First-principles data

According to HSE, N on O's site in bixbyite In2O3 (space group Ia-3) (charge 0, spin 1/2, about C1 symmetry, nucleus: In with 1 N at 2.13 Å and 5 O at 2.17 to 2.25 Å, 2.13 Å from the atom with the most spin) has a quadrupole coupling eQVzz/h of ¹¹⁵In of -200 MHz, a field-gradient asymmetry η of 0.52, a net spin on the atom (in its Voronoi cell) of -0.007 electrons, a net s spin on the atom (in its PAW sphere) of -0.007 electrons, a net p spin on the atom (in its PAW sphere) of -0.006 electrons and a net d spin on the atom (in its PAW sphere) of 0.002 electrons.

At the r²SCAN on HSE06 geometries level, a defect pair of a vacancy on the In sublattice and W substituting for In in InGaZnO4 (space group No. 10) (Ga and Zn ordered in rows, charge +2, spin 1, on the In site with 6 O at a mean 2.19 Å and the In site with 6 O at a mean 2.19 Å, about C2 symmetry, nucleus: In with 6 O at 2.13 to 2.21 Å, 2.19 Å from the atom with the most spin) shows a quadrupole coupling eQVzz/h of ¹¹⁵In of 151 MHz and a net spin on the atom (in its Voronoi cell) of -0.010 electrons.